First-principles data

* (101)-oriented α-cristobalite SiO2 with 4.9 single surface silanol groups per square nanometer, etch step (*O)3Si(CH3) + HF(g) → (*O)3SiF + CH4(g) (HF replacing CH3), simulation box with 1.63 nm² in-plane area: HSE06-D3(BJ)//r2SCAN+rVV10 (remark: r2SCAN+rVV10 missed its lab check on barriers) energy barrier from the adsorbed reactants to the transition state 2.23 eV, energy of the transition state with respect to the infinitely separated reactants 1.65 eV, reverse activation energy relative to the adsorbed products 3.02 eV
* layered h-AlN (constrained flat) with 33.3% Sc on the cation sublattice and the dopants restricted to every other c-plane, no applied stress or strain, modeled with an Al32Sc16N48 cell: r2SCAN+rVV10 mean atomic charge of Sc from Bader analysis 1.89 e, mean atomic charge of Al from Bader analysis 2.50 e, mean atomic charge of N from Bader analysis -2.30 e
* silicon-rich hydrogenated amorphous silicon nitride (SiN:H) with 13% H (modelled as Si52N56H16), reaction Si-Si + HF → Si-F + H-Si of one molecule with one Si-Si bond, at one 2.6 Å bond picked for a low transition state, with the attacked Si bonded to 2 N and 2 Si, and the leaving Si to 1 N and 3 Si at angles of 109°, 112° and 126° to the bond: r2SCAN on r2SCAN+rVV10 geometries (remark: barely checked against measurements; the glass is a bond-switching model; probably about 0.2 eV too low, to judge by coupled cluster on molecules) energy of the activated complex relative to the free gas and the bare glass 0.36 eV, energy barrier relative to the most stable pre-reaction complex at the bond 0.94 eV
* SiH3(NMe2) adsorbed on bare bixbyite Y2O3(111), intact molecule, surface coverage 0.52 nm^-2: rev-vdW-DF2//r2SCAN+rVV10 (remark: not checked against measurements) E_ads (negative for stable adsorption) -1.46 eV
* hydrogenated amorphous SiCN with 39 atomic percent hydrogen (simulated as Si36N22C28H54), reaction Si-CH3 + H2S → Si-SH + CH4 of one molecule with one Si-CH3 bond, representative scissile bond of 1.86 Å, attacked Si center bearing 2 N and 2 C, departing C bearing 3 H and 1 Si, angled 110°, 111° and 112° from that bond: r2SCAN+rVV10 (remark: this method missed its lab check on reaction energies; the glass is a bond-switching model) overall reaction energy from the separated molecule and glass to the reacted glass and gaseous by-product (negative if exothermic) -0.83 eV
* ion-pair production in the gas phase (e + SnH2(CF3) → SnH(CF3)⁺ + H⁻ + e): ωB97M-V//ωB97X-D3(BJ) (remark: not checked against measurements) thermodynamic energy threshold E_thr at 0 K 10.12 eV
* gas-phase dissociative ionization e⁻ + Pt(MeCp)Me3 → PtMe3⁺ + MeCp + 2 e⁻: r2SCAN-D4//ωB97X-D3(BJ) (remark: not checked against measurements) thermodynamic energy threshold E_thr at 0 K 9.49 eV
* wurtzite GaN with Sc on 25% of the cation sites, (0001) film at -3% biaxial strain, one quasi-random Ga36Sc12N48 cell: DFT (PBEsol) (remark: the same calculation in r2SCAN+rVV10 missed its lab check) ε_∞,⊥ 6.04, high-frequency dielectric constant parallel to the c axis 6.33
* amorphous InGaZnO_x (In/Ga/Zn molar ratio 5/1/6), 12 O atoms (those within 4 Å of the defect) at an O vacancy holding one H (charge -1; as H on metal; the missing O was bonded to 1 In, 1 Ga and 1 Zn; nearest metals Ga at 1.6 Å, In at 2.2 Å, Zn at 2.9 Å, In at 3.3 Å and In at 3.5 Å): DFT (r2SCAN) (remark: not checked against measurements; a learned potential made the glass; it may ionize in a larger cell; metals trap two of the electrons, and in HSE06 such forms are almost never as stable as charge +1; without the cell's charged background, about 0.2 eV higher per unit of positive charge) average initial-state O 1s BE shift vs. the same atoms in the defect-free cell -0.13 eV
* the gas-phase reaction SiMe2Cl2 → SiMeCl2 + Me: a collision-limit estimate on ωB97M(2)//PBE0-D3(BJ) (remark: not checked against measurements) upper-limit estimate of log10(k_∞ / s⁻¹) at T = 200 °C -25.0, upper-limit estimate of log10(k_∞ / s⁻¹) at T = 300 °C -17.4, upper-limit estimate of log10(k_∞ / s⁻¹) at T = 400 °C -12.0
* As in place of one Si atom 0.3 Å below the Si-terminated C49-TiSi2(021) surface, axes a < c < b: BEEF-vdW on rescaled rev-vdW-DF2 geometries (remark: the same calculation in rev-vdW-DF2 missed its lab check on pure metals; the real surface would probably be partly covered by its own adatoms) substitution energy E_sub with AsH3 gas minus 3/2 H2 as the As reservoir and solid Si as the Si reservoir -1.67 eV, ΔE_seg (this site minus the equivalent site at 5.1 Å depth) -1.36 eV
* electron-induced heterolysis AlH2(CF3) → AlH2⁺ + CF3⁻ in the gas phase: PBE0-D3(BJ)//ωB97X-D3(BJ) (remark: not checked against measurements) thermodynamic energy threshold E_thr at 0 K 8.87 eV
* SiF4 adsorbate on non-crystalline InGaZnO4 with an areal density of 6.9 OH groups per nm², intact molecule, surface coverage 0.86 nm^-2: r2SCAN+rVV10 (remark: one small patch, and a learned potential made the glass; the surface is metastable, as it has a lower form; a bond of the surface opens) surface deformation energy 2.31 eV, E(adsorbate in adsorbed geometry) − E(relaxed free adsorbate) 4.28 eV, interaction energy of adsorbate and substrate frozen in their adsorbed geometries -8.03 eV, change in nonlocal dispersion energy on adsorption -0.32 eV, change in zero-point vibrational energy on adsorption 0.02 eV, maximum harmonic frequency of the adsorbate 947 cm⁻¹
* a free-standing (001) film of 6 cation layers cut from polar orthorhombic (Pca21) Hf0.5Zr0.5O2, polar axis c, Hf and Zr in alternate planes, 1×2 cell, with 2 × (OH⁻ added on the positive face and H⁺ added on the negative face), doped with 2 La for Hf and 1 O vacancy per 53 Å² cell, dopants in the outermost cation layer at the polarization's negative face: r2SCAN+rVV10 (remark: not checked against measurements) average effective coordination number (ECN) of lanthanum atoms 5.2, mean distance from La to its bonded neighbours 2.385 Å, avg. La partial charge (Bader) 2.18 e, minimum La–La separation 5.01 Å, nearest oxygen vacancy–lanthanum distance 2.00 Å, bond-vector change averaged over bonds far from the dopants 0.02 Å
* cyclo[C(CH3)(SiH)CHCHCHCH] adsorbate on the Si-terminated PtSi(011) facet (axes b < a < c): rev-vdW-DF2 Bader charge on the adsorbate (net) -0.49 e, work function change upon adsorption at one adsorbate per 1.58 nm² -0.54 eV, maximum harmonic vibrational wavenumber of the adsorbate 3109 cm⁻¹
* Si in Fd-3m, cubic, ordered Te-for-Si substitution (1 per 16 Si sites), electrically neutral F-43m cell of Si15Te, shear loading along [11-2] on (111), fully relaxed apart from the imposed shear: DFT (r2SCAN) (remark: not checked against measurements; another distortion may set in much earlier; the functionals may not fail in the same way; earlier instabilities weren't tested) ideal shear strength τ_max (first peak of true stress vs. strain) 7.64 GPa, engineering shear strain at peak shear stress 42 %, relative change in theoretical shear strength compared with the undoped material -19.2 %